Calculated properties

Formula; Symmetry; Functional; Remark; Enthalpy of mixing ΔH_mix from the R-3c end members Ga2O3 and Gd2O3 [meV atom⁻¹]
GdGaO3; R3c; MACE-MPA-0 (machine-learned potential); doubtful: the cell and its end members may not have kept one structure; 13.98